Calculated properties

- Nb₃Hf₂Ta₃C₈ (space group No. 10): r²SCAN density of states within about 0.4 eV of the Fermi level 0.302 states/eV per atom, shear modulus (Hill average) 223.5 GPa, Young's modulus (Hill average) 539.0 GPa, Poisson's ratio (Hill average) 0.206, longitudinal speed of sound in a polycrystal 7.229 km/s, transverse speed of sound in a polycrystal 4.400 km/s
- SrCa7Ni4 (space group P1), +4.5% biaxial strain in the (100) plane: HSE12s density of states within about 0.4 eV of the Fermi level 0.611 states/eV per atom
- TaMnIrRh (space group No. 119): LDA density of states within about 0.4 eV of the Fermi level 0.877 states/eV per atom, largest spin moment on one atom 2.199 μB
- VSeS (space group No. 6), in the unit cell of TaSeS: r2SCAN+D3(BJ) density of states within about 0.4 eV of the Fermi level 0.390 states/eV per atom, spin polarisation near the Fermi level 69.89 %, largest spin moment on one atom 1.246 μB
- YMn₃Ga₉ (space group No. 12), in the unit cell of YMn₃Al₉: GGA-PBEsol density of states within about 0.4 eV of the Fermi level 0.607 states/eV per atom, spin polarisation near the Fermi level -10.89 %
- Ta₅Ga₃ (space group No. 140), -0.8% biaxial strain parallel to (110): GAM density of states within about 0.4 eV of the Fermi level 0.584 states/eV per atom
- Mg4La4BiAs3O2 (space group Amm2), on the lattice of Mg4La4BiSb3O2: r²SCAN density of states within about 0.4 eV of the Fermi level 0.464 states/eV per atom, shear modulus (Hill average) 37.27 GPa, Young's modulus (Hill average) 89.32 GPa, Poisson's ratio (Hill average) 0.198, longitudinal speed of sound in a polycrystal 4.208 km/s, transverse speed of sound in a polycrystal 2.582 km/s
- RuAu7 (space group I4/mmm): BEEF-vdW density of states within about 0.4 eV of the Fermi level 0.724 states/eV per atom, largest spin moment on one atom 1.197 μB
- RuIn₂ (space group No. 123): GGA-PBEsol density of states within about 0.4 eV of the Fermi level 0.478 states/eV per atom, shear modulus (Hill average) 61.39 GPa, Young's modulus (Hill average) 157.0 GPa, Poisson's ratio (Hill average) 0.279, longitudinal speed of sound in a polycrystal 4.758 km/s, transverse speed of sound in a polycrystal 2.636 km/s
- Cr₄ZrSe₈ (space group No. 164), in the unit cell of Cr₄TiSe₈: mBEEF density of states within about 0.4 eV of the Fermi level 0.274 states/eV per atom, spin polarisation near the Fermi level 51.17 %, largest spin moment on one atom 3.049 μB
- NbMo3Se2Te6 (space group P3m1): rev-vdW-DF2 density of states within about 0.4 eV of the Fermi level 0.356 states/eV per atom
- MgGeAl₂In₂Se₈ (space group No. 8): GGA-PBEsol density of states within about 0.4 eV of the Fermi level 0.126 states/eV per atom